{"compound": "Nb3Au2", "space_group": "I4/mmm, No. 139", "system": "-1.5% strain applied along the [001] axis", "method": "DFT-r2SCAN", "average DOS within approximately ±0.2 eV of the Fermi level [states/eV per atom]": 0.632, "energy relative to the unstrained structure [meV atom⁻¹]": 2.698, "tension-positive uniaxial stress [GPa]": -3.132}
{"compound": "Ba2Bi2O5", "space_group": "P21/c, No. 14", "method": "DFT-HSE06", "calculated electronic band gap [eV]": 2.9}
{"compound": "Sc2Ti2BiSb", "space_group": "Cmcm", "method": "DFT-HSE06", "remark": "doubtful: it includes the strain energy of another functional's geometry", "enthalpy of formation [eV atom⁻¹]": -0.6}
{"compound": "TiPtIn", "space_group": "P-62m, No. 189", "method": "MACE-MPA-0 (machine-learned potential)", "volume per atom [Å^3/atom]": 18}
{"compound": "CoPd2RuGe8", "space_group": "C2, No. 5", "method": "PET-OMat-S (machine-learned potential)", "enthalpy of formation [eV atom⁻¹]": -0.2}
{"compound": "MgTaCo2", "space_group": "Fm-3m, No. 225", "method": "MS1", "total magnetic moment per atom [Bohr magnetons per atom]": 0.3}
{"compound": "PbCdSn2S4", "space_group": "P2/m, No. 10", "method": "DFT-PBEsol", "enthalpy of formation [eV atom⁻¹]": -0.5}
{"compound": "LaCu2Ga2", "space_group": "P4/nmm", "method": "DFT-PBEsol", "remark": "without LO-TO splitting", "ω_max(Γ) [1/cm]": 221}
{"compound": "Hf2FePdP2", "space_group": "P-4m2, No. 115", "method": "B1WC", "calculated electronic band gap [eV]": 1.4}
{"compound": "CoNi3Pd4", "space_group": "R3m, No. 160", "method": "MACE-MPA-0 (machine-learned potential)", "Hill-averaged shear modulus G_H [GPa]": 71.57, "aggregate Young's modulus Y (VRH) [GPa]": 189.1, "stiffness matrix element C11 [GPa]": 287.3, "stiffness matrix element C12 [GPa]": 127.6, "stiffness matrix element C13 [GPa]": 108.9, "stiffness matrix element C33 [GPa]": 317.2}
{"compound": "Sn2BiNbO6", "space_group": "R3, No. 146", "system": "+3% strain applied along the [11-20] axis", "method": "r2SCAN+rVV10", "lattice parameter c [Å]": 19.45, "mass density [g/cm^3]": 5.989, "average nearest-neighbor distance [Å]": 2.063, "minimum first-shell distance around O [Å]": 1.981, "distance from O to its farthest first-shell neighbor [Å]": 2.373, "mean transverse normal strain [%]": -1.210}
{"compound": "TiTaMn4", "space_group": "F-43m", "method": "DFT-PBEsol", "total magnetic moment per atom [Bohr magnetons per atom]": 0.3}
{"compound": "Cs2SeS2", "space_group": "Cmc21, No. 36", "system": "-2% strain applied along the [001] axis", "method": "DFT-HSE06", "calculated electronic band gap [eV]": 2.2}
{"compound": "MnCoNbSi2", "space_group": "I-4m2, No. 119", "method": "DFT (LDA)", "remark": "not the ground state", "total magnetic moment per atom [Bohr magnetons per atom]": 0.3}
{"compound": "Mg2Ta2O7", "space_group": "C2/m, No. 12", "system": "at the lattice parameters of Mg2V2O7", "method": "optB88-vdW", "calculated electronic band gap [eV]": 3.5}
{"compound": "KNCO", "space_group": "R3m", "method": "DFT (LDA)", "hole effective mass (harmonic mean over directions) [mₑ]": 2.240}
{"compound": "Cd5HgSe4Te2", "space_group": "P3m1, No. 156", "method": "PET-OMat-S+D3(BJ) (machine-learned potential)", "remark": "without LO-TO splitting", "ω_max(Γ) [1/cm]": 190}
{"compound": "Nb6FeRu", "space_group": "Pm-3, No. 200", "method": "BEEF-vdW", "volume per atom [Å^3/atom]": 17}
{"compound": "orthorhombic cesium lead tribromide", "method": "DFT-r2SCAN", "distance from Br to its farthest first-shell neighbor [Å]": 3.237}
{"compound": "Pt5ZnP", "space_group": "P4/mmm, No. 123", "system": "at 2.5 gigapascals", "method": "DFT-PBEsol", "volume per atom [Å^3/atom]": 15}
{"compound": "Fe4Si3Ge3", "space_group": "C222, No. 21", "system": "uniaxially strained by +1.5% along [001], zero transverse strain", "method": "DFT-HSE06", "calculated minimum vertical band gap [eV]": 0.777}
{"compound": "AgPS2", "space_group": "P4mm, No. 99", "method": "GAM", "enthalpy of formation [eV atom⁻¹]": 0.2}
{"compound": "Mg2Hg2STe3", "space_group": "P3m1", "method": "DFT-r2SCAN", "Hill-averaged shear modulus G_H [GPa]": 12.42, "aggregate Young's modulus Y (VRH) [GPa]": 33.87, "stiffness matrix element C11 [GPa]": 57.66, "stiffness matrix element C12 [GPa]": 35.63, "stiffness matrix element C13 [GPa]": 28.39, "stiffness matrix element C33 [GPa]": 71.83}
{"compound": "C14H20MnN2O10", "space_group": "P-1, No. 2", "method": "r2SCAN+D3(BJ)", "Hill-averaged shear modulus G_H [GPa]": 8.64, "aggregate Young's modulus Y (VRH) [GPa]": 22.63, "largest local spin magnetic moment μ_spin [Bohr magnetons]": 4.426, "polycrystalline Poisson's ratio ν (Hill average)": 0.310}
{"compound": "Sc2PdAu", "space_group": "P4/mmm, No. 123", "method": "PET-OMat-S (machine-learned potential)", "volume per atom [Å^3/atom]": 19}
{"compound": "RbICl6", "space_group": "R-3m, No. 166", "method": "HSE06+BSE", "optical transition energy (median) [eV]": 4.843}
{"compound": "In3AlN2As2", "space_group": "Pmm2, No. 25", "method": "PET-OMAD-S (machine-learned potential)", "enthalpy of formation [eV atom⁻¹]": -0.1}
{"compound": "CsYHgSe3", "space_group": "Cmcm", "method": "rSCAN", "calculated minimum vertical band gap [eV]": 1.831, "experiment": "band gap = 2.54 eV (orthorhombic, single crystal, (001) face, measured on (001) crystal face)"}
{"compound": "La2TaNbN4O2", "space_group": "Pm", "method": "DFT-HSE06", "mass density [g/cm^3]": 7.994, "average nearest-neighbor distance [Å]": 2.057, "cell length a [Å]": 5.672, "lattice parameter b [Å]": 4.064, "lattice parameter c [Å]": 5.765, "lattice parameter β (conventional cell) [deg]": 90.56}
{"compound": "SrMg2V2O8", "space_group": "R3m, No. 160", "method": "r2SCAN+rVV10", "remark": "doubtful: it includes the strain energy of another functional's geometry", "enthalpy of formation [eV atom⁻¹]": -2.8}
{"compound": "Sc5CuSe6S2", "space_group": "R3m, No. 160", "method": "BLYP", "conduction-band effective mass [mₑ]": 0.80}
{"compound": "Al2Bi2Se5", "space_group": "P-3m1, No. 164", "method": "rev-vdW-DF2", "calculated electronic band gap [eV]": 0.0}